First-principles data

Ta4N3 (I4/mmm), Sn on Ta's site, vacancy-ordered rock-salt structure, the lowest of the inequivalent sites; PBEsol on r²SCAN geometries (remark: not checked against measurements); solution energy (against bulk Sn and bulk Ta): 4.46 eV
tungsten disilicide (I4/mmm, no. 139), Ge at an interstitial site (Geᵢ); RPBE on r²SCAN geometries (remark: not checked against measurements; may not be converged with the cell's size; it pushes an atom of Si off its site); solution energy (against bulk Ge): 6.67 eV
NiSi2 (Fm-3m), interstitial C, most stable site, C next to 3 Si and 1 Ni, C taken from CH4 with release of H2; r2SCAN (remark: not checked against measurements); solution energy (without zero-point energy): 4.81 eV; solution energy (with zero-point energy): 4.27 eV
interstitially incorporated La in amorphous ZrB₂, relaxed from the largest voids, site-averaged; r2SCAN (remark: not checked against measurements; a learned potential made the glass); solution energy (against bulk La): 2.06 eV
interstitially incorporated Mn in amorphous Al₂O₃, +2 charge state, Fermi level at the middle of the gap, averaged over supercells using the most stable site in each; r²SCAN+rVV10 on r²SCAN geometries (remark: not checked against measurements; a learned potential made the glass; the glass settled further in some cells); solution energy (against bulk Mn): -0.33 eV; solution energy (against a free Mn atom): -3.79 eV
ruthenium monosilicide (Pm-3m, no. 221), substitutional Hf on the Si site (Hf_Si); PBEsol on r²SCAN geometries (remark: not checked against measurements); solution energy (against bulk Hf and bulk Si): 0.13 eV
Os-Al compound OsAl (Pm-3m, no. 221), one Br atom captured by the Al monovacancy, 8 Os and 6 Al around the Br atom, energy to form the vacancy counted, Br₂ gas as the Br source, removed Al placed in a pure Al reservoir; PBEsol on rescaled r²SCAN geometries (remark: not checked against measurements); solution energy (without zero-point energy): 4.62 eV; solution energy (with zero-point energy from r2SCAN): 4.64 eV
interstitially incorporated Li in amorphous HfAl₂O₅, +1 charge state, Fermi level at the middle of the gap, averaged over supercells using the most stable site in each; HSE06 on r²SCAN geometries (remark: not checked against measurements; a learned potential made the glass; the glass settled further in some cells); solution energy (against a free Li atom): -4.10 eV
tantalum disilicide (P6₂22, no. 180), substitutional Fe on the Ta site (Fe_Ta), chemical potentials bounded by the elemental phases or spontaneous vacancy formation, competing compounds not considered; RPBE on r²SCAN geometries (remark: not checked against measurements); solution energy (Ta-rich, Fe from bulk Fe): 1.68 eV; solution energy (Si-rich, Fe from bulk Fe): 0.35 eV
tantalum hemicarbide (P-3m1, no. 164), substitutional Au on the Ta site (Au_Ta), chemical potentials bounded by the elemental phases or spontaneous vacancy formation, competing compounds not considered; optB86b-vdW on r²SCAN geometries (remark: not checked against measurements); solution energy (Ta-rich, Au from bulk Au): 3.38 eV; solution energy (C-rich, Au from bulk Au): 2.39 eV
titanium diboride (P6/mmm, no. 191), substitutional Mn on the Ti site (Mn_Ti), chemical potentials bounded by the elemental phases or spontaneous vacancy formation, competing compounds not considered; optB86b-vdW on r²SCAN geometries (remark: not checked against measurements; may not be converged with the cell's size); solution energy (Ti-rich, Mn from bulk Mn): 3.12 eV; solution energy (B-rich, Mn from bulk Mn): -0.17 eV
Mo3Si (Pm-3n), Os on Si's site, rich limits set by the pure elements or spontaneous vacancies, ignoring other compounds; RPBE on r²SCAN geometries (remark: not checked against measurements); solution energy (Mo-rich, Os from bulk Os): 0.47 eV; solution energy (Si-rich, Os from bulk Os): 1.69 eV
Sc-Al compound ScAl (Pm-3m, no. 221), substitutional Ag on the Al site (Ag_Al); PBEsol on r²SCAN geometries (remark: not checked against measurements); solution energy (against bulk Ag and bulk Al): 0.38 eV
Ag interstitial in hydrogenated amorphous silicon carbonitride (a-SiCN:H, 39 at.% H), +1 charge state, Fermi level at the middle of the gap, averaged over supercells using the most stable site in each; r2SCAN (remark: not checked against measurements; the glass is a bond-switching model; the glass settled further in some cells); solution energy (against bulk Ag): 2.21 eV; solution energy (against a free Ag atom): -0.66 eV
interstitially incorporated La in amorphous Zn₂SiO₄, +3 charge state, Fermi level at the middle of the gap, averaged over supercells using the most stable site in each; r2SCAN (remark: not checked against measurements; a learned potential made the glass); solution energy (against bulk La): -6.86 eV; solution energy (against a free La atom): -10.79 eV
trinickel silicide (Pm-3m, no. 221), substitutional Rh on the Ni site (Rh_Ni), chemical potentials bounded by the elemental phases or spontaneous vacancy formation, competing compounds not considered; PBEsol on r²SCAN geometries (remark: not checked against measurements); solution energy (Ni-rich, Rh from bulk Rh): 0.29 eV; solution energy (Si-rich, Rh from bulk Rh): -0.42 eV
ditungsten carbide (P-31m, no. 162), one N atom captured by the W monovacancy, N coordinated by 5 W and 2 C, vacancy formation energy included, N referenced to N₂ gas and removed W to elemental W; PBEsol on rescaled r²SCAN geometries (remark: not checked against measurements); solution energy (without zero-point energy): 1.56 eV; solution energy (with zero-point energy from r2SCAN): 1.59 eV
rhodium silicide (Pnma, no. 62), substitutional Ni on the Si site (Ni_Si); optB86b-vdW on r²SCAN geometries (remark: not checked against measurements); solution energy (against bulk Ni and bulk Si): 2.68 eV
titanium aluminum carbide (Ti₂AlC) (P6₃/mmc, no. 194), substitutional Ir on the C site (Ir_C); PBEsol on r²SCAN geometries (remark: not checked against measurements); solution energy (against bulk Ir and diamond): 5.09 eV
molybdenum disilicide (I4/mmm, no. 139), substitutional Cr on the Mo site (Cr_Mo); optB86b-vdW on r²SCAN geometries (remark: not checked against measurements; may not be converged with the cell's size); solution energy (against bulk Cr and bulk Mo): 0.62 eV
zirconium disilicide (Cmcm, no. 63), substitutional Li on the Si site (Li_Si), most favorable crystallographically distinct site; optB86b-vdW on r²SCAN geometries (remark: not checked against measurements); solution energy (against bulk Li and bulk Si): 0.39 eV
an extra Mo atom in amorphous Ta3N5, charge 0, mean over cells' lowest sites; r²SCAN+rVV10 on r²SCAN geometries (remark: not checked against measurements; a learned potential made the glass; charge or spin leaves the guest in some cells); solution energy (against bulk Mo): -0.54 eV; solution energy (against a free Mo atom): -6.53 eV
zirconium nitride (Fm-3m, no. 225), Ga at an interstitial site (Gaᵢ); optB86b-vdW on r²SCAN geometries (remark: not checked against measurements; it pushes an atom of N off its site); solution energy (against bulk Ga): 8.16 eV
tungsten mononitride (Pm-3m, no. 221), substitutional In on the N site (In_N), chemical potentials bounded by the elemental phases or spontaneous vacancy formation, competing compounds not considered; optB86b-vdW on r²SCAN geometries (remark: not checked against measurements); solution energy (W-rich, In from bulk In): 4.61 eV; solution energy (N-rich, In from bulk In): 5.70 eV
dinickel silicide (Pnma, no. 62), substitutional Ge on the Si site (Ge_Si), chemical potentials bounded by the elemental phases or spontaneous vacancy formation, competing compounds not considered; PBEsol on r²SCAN geometries (remark: not checked against measurements); solution energy (Ni-rich, Ge from bulk Ge): -1.03 eV; solution energy (Si-rich, Ge from bulk Ge): 0.84 eV
iridium monosilicide (Pnma, no. 62), one F atom captured by the Ir monovacancy, F adjacent to 1 Si and 1 Ir, including the cost of creating the vacancy, HF as F source with H₂ as by-product, elemental reservoir for the removed Ir; RPBE on rescaled r²SCAN geometries (remark: not checked against measurements); solution energy (without zero-point energy): 2.98 eV; solution energy (with zero-point energy from r2SCAN): 2.94 eV
vanadium nitride (P-6m2, no. 187), substitutional Mg on the vanadium site (Mg_V); optB86b-vdW on r²SCAN geometries (remark: not checked against measurements; a structure wasn't relaxed in its final electronic state); solution energy (against bulk Mg and bulk V): 3.16 eV
interstitial germanium impurity in amorphous hydrogenated silicon-rich nitride (SiN:H, 13% H), +2 charge state, Fermi level at the middle of the gap, averaged over supercells using the most stable site in each; DD-PBE0 on r²SCAN geometries (remark: not checked against measurements; the glass is a bond-switching model); solution energy (against a free Ge atom): -0.33 eV
cobalt monosilicide (P2₁3, no. 198), Br at an interstitial site (Brᵢ), lowest-energy site, Br coordinated by 3 Co and 3 Si, host Co atoms pushed off their lattice sites, referenced to Br₂ gas; PBEsol on rescaled r²SCAN geometries (remark: not checked against measurements; the small cell strains the interstitial, raising its energy); solution energy (without zero-point energy): 10.23 eV; solution energy (with zero-point energy from r2SCAN): 10.27 eV
niobium monocarbide (Fm-3m, no. 225), substitutional Pt on the C site (Pt_C), chemical potentials bounded by the elemental phases or spontaneous vacancy formation, competing compounds not considered; r2SCAN (remark: not checked against measurements); solution energy (Nb-rich, Pt from bulk Pt): 3.15 eV; solution energy (C-rich, Pt from bulk Pt): 3.21 eV
tantalum diboride (P6/mmm, no. 191), substitutional K on the Ta site (K_Ta); PBEsol on r²SCAN geometries (remark: not checked against measurements); solution energy (against bulk K and bulk Ta): 4.53 eV
interstitially incorporated La in amorphous HfO₂, +3 charge state, Fermi level at the middle of the gap, averaged over supercells using the most stable site in each; PBEsol on r²SCAN geometries (remark: not checked against measurements; a learned potential made the glass); solution energy (against bulk La): -4.24 eV; solution energy (against a free La atom): -8.98 eV